At the r²SCAN level, Nb3MoN4 (P-6m2) shows a density of 8.39 g/cm3, an E_compound − E_competing phases of 25 meV/atom, an energy of cohesion of 6.63 eV/atom and a DOS at EF of 0.36 per eV per atom.
At the r2SCAN+U level, BaU2O6 (Pnma) shows a density of 7.72 g/cm3 and an E_compound − E_competing phases of -3 meV/atom.
At the r²SCAN level, Fe2TaSn (Fm-3m) shows a density of 11.63 g/cm3, an energy of cohesion of 5.15 eV/atom and a DOS at EF of 0.312 per eV per atom.
At the r2SCAN+rVV10 level, chromium monotelluride (P4/nmm) shows a density of 5.17 g/cm3, an energy of cohesion of 3.26 eV/atom and a DOS at EF of 0.604 per eV per atom.
According to r2SCAN+rVV10, Cs2TlMnCl6 (P4/mmm) has a density of 4.17 g/cm3, an E_compound − E_competing phases of 22 meV/atom, an energy of cohesion of 3.33 eV/atom and a DOS at EF of 0.09 per eV per atom.
According to r²SCAN, Y7Ge (P63/mmc) has a density of 4.50 g/cm3, an E_compound − E_competing phases of 154 meV/atom, an energy of cohesion of 4.24 eV/atom and a DOS at EF of 0.84 per eV per atom.
According to r2SCAN+U, Zn5CoMo6O24 (P-4m2) has a density of 2.06 g/cm3 and an E_compound − E_competing phases of 54 meV/atom.
According to r2SCAN+rVV10, RhVS4 (Ima2) has a density of 4.44 g/cm3, an E_compound − E_competing phases of 63 meV/atom and an energy of cohesion of 4.62 eV/atom.
At the r2SCAN+U level, Mg3Fe9O16 (P2) shows a density of 4.67 g/cm3 and an E_compound − E_competing phases of -1 meV/atom.
At the r²SCAN level, Zr3Pd4B3 (P321) shows a density of 8.70 g/cm3, an energy of cohesion of 5.92 eV/atom and a DOS at EF of 0.319 per eV per atom.
According to r²SCAN, CsGaTe2 (C2/c) has a density of 4.52 g/cm3, an E_compound − E_competing phases of 23 meV/atom and an energy of cohesion of 2.90 eV/atom.
According to r²SCAN, MgVCrCuZnSn (Cm) has a density of 6.45 g/cm3, an E_compound − E_competing phases of 68 meV/atom, an energy of cohesion of 3.17 eV/atom and a DOS at EF of 0.22 per eV per atom.
According to r²SCAN, ordered Ge0.75Si0.25 (P3m1) has a density of 4.64 g/cm3, an E_compound − E_competing phases of 25 meV/atom and an energy of cohesion of 4.05 eV/atom.
According to r²SCAN, Ti4Mn2Al (R-3m) has a density of 4.84 g/cm3, an E_compound − E_competing phases of 75 meV/atom, an energy of cohesion of 4.28 eV/atom and a DOS at EF of 0.85 per eV per atom.
At the r²SCAN level, ordered Sc0.75Ga0.25N (P3m1) shows a density of 4.74 g/cm3, an E_compound − E_competing phases of 33 meV/atom, an energy of cohesion of 6.02 eV/atom and a DOS at EF of 0.07 per eV per atom.
At the r2SCAN+U level, TiIrF5 (P-3m1) shows a density of 4.79 g/cm3 and an E_compound − E_competing phases of 156 meV/atom.